Calculated properties

r2SCAN gives NO2SrTa [Pmc21, #26] (-2% uniaxial strain along [010]) an atomic volume of 13.2 Å³ per atom. PBEsol predicts that Co5Ta4Ti [P4/mmm, #123] has a compression modulus of 236 GPa. PBEsol predicts that NiRh4 [R-3m, #166] has an E_f of 0.03 eV/atom. optB88-vdW predicts that ordered Mo0.25W0.75Te2 [Cc, #9] (remark: doubtful: it includes the strain energy of another functional's geometry) has an energy difference ΔE with respect to the Pm ordered configuration of -1.046 meV atom⁻¹. SevenNet-0+D3(BJ) (machine-learned potential) gives C10H15N3S8 [P1] an E_f of -0.09 eV/atom. r2SCAN predicts that AlMo5 [Cmmm, #65] (+1.5% biaxial strain in the (010) plane, other dimensions held) (remark: doubtful) has a strain energy of 10.93 meV atom⁻¹. PBEsol predicts that KNa2P [Pmmn, #59] (remark: doubtful: the gap is so narrow that the bands may be inverted) has an electron effective mass of 0.09 m0. RPA@r²SCAN predicts that Cl2K [Fm-3m, #225] has an E_f of -1.13 eV/atom. r2SCAN gives Ba2CaAu [Pmmn] (remark: doubtful) an a of 4.255 Å. MACE-MPA-0 (machine-learned potential) gives Co4MnTi [F-43m, #216] (+1.5% biaxial strain in the (001) plane) a strain energy of 3.905 meV atom⁻¹ and an average of the two in-plane principal stresses (tension taken as positive) of 3.301 GPa. r2SCAN predicts that Al4LaRhSi2 [P4/mmm, #123] has an atomic volume of 18.1 Å³ per atom. GW (G₀W₀@r²SCAN) gives YIn3B4O12 [R32] (at 16 GPa) a calculated band gap Eg of 6.43 eV. HSE06 predicts that GaNiTa [Cmcm, #63] has a density of states within about 0.2 eV of the Fermi energy of 0.259 states/eV per atom. MACE-MPA-0 (machine-learned potential) gives F6SrW [R-3m, #166] a wavenumber of the lowest-lying optical phonon at the Brillouin zone centre (negative if imaginary) of -37.31 cm⁻¹. HSE06 gives LaSc3As4Se4 [Pm] (+1.5% biaxial strain in the (010) plane) an atomic volume of 21.5 Å³ per atom. PET-OMat-S (machine-learned potential) gives Cr8Nb3Zn [P3m1, #156] a wavenumber of the lowest-lying optical phonon at the Brillouin zone centre (negative if imaginary) of 112.1 cm⁻¹. r²SCAN+D3(BJ)+SOC gives P3SbSi2Zn2 [C2, #5] a calculated band gap Eg of 1.15 eV. SevenNet-l3i5 (machine-learned potential) predicts that Ga4NiRu2Y [R-3m, #166] (on the lattice of YCo2NiGa4) has a polycrystalline shear modulus in the Voigt-Reuss-Hill approximation of 45.85 GPa, an E_Hill of 124.7 GPa, a C11 of 282.2 GPa, a C12 of 172.0 GPa, a C13 of 115.6 GPa and a C33 of 131.7 GPa. PBEsol predicts that MoCo4Ga3 [P4/mmm] has a compression modulus of 221 GPa. LDA gives As3Br2NaO4 [Amm2, #38] an E_f of -1.35 eV/atom. HSE06 predicts that Ag4AlSc5 [P4/mmm, #123] has an E_f of -0.34 eV/atom. r2SCAN predicts that NiCuAl2 [Imm2] has an E_f of -0.32 eV/atom. SevenNet-0 (machine-learned potential) gives Ag2BGaSe4 [Ama2, #40] a maximum zone-centre phonon frequency ω_max of the modelled cell of 569.4 cm⁻¹ and an energy difference ΔE with respect to the I-4 ordered configuration of 34.34 meV atom⁻¹. MACE-MPA-0 (machine-learned potential) gives Al4Mn2NiPd [Pmmm, #47] (+4.5% biaxial strain in the (001) plane) a strain energy of 27.16 meV atom⁻¹ and an average of the two in-plane principal stresses (tension taken as positive) of 7.118 GPa. PET-OMAD-S (machine-learned potential) gives Zr2MoC2 [P4/mbm] (remark: without LO-TO splitting) a highest optical phonon frequency at Γ of 577 cm⁻¹. r²SCAN-L predicts that CoGe2V5 [P-4m2, #115] has a density of states within about 0.2 eV of the Fermi energy of 0.801 states/eV per atom. MACE-MPA-0 (machine-learned potential) gives Bi2Ge2Te5 [Cm, #8] a wavenumber of the lowest-lying optical phonon at the Brillouin zone centre (negative if imaginary) of -84.74 cm⁻¹. r2SCAN predicts that Co3Cu5 [P4mm, #99] has an atomic volume of 11.3 Å³ per atom. r2SCAN gives ordered CdSe0.2Te0.8 [I-4m2, #119] a compression modulus of 42 GPa. PBEsol gives Al3NiRh [P3m1, #156] an atomic volume of 14.4 Å³ per atom. r²SCAN+SOC gives RhSn2 [Cmce, #64] (-2% uniaxial strain along [100]) (remark: doubtful: the average over energy may be far from the value at the Fermi level itself, and can even change the other way) a density of states within about 0.4 eV of the Fermi energy of 0.362 states/eV per atom. LDA gives Mo3S4Se2 [Cm, #8] a calculated minimum direct energy gap of 1.234 eV.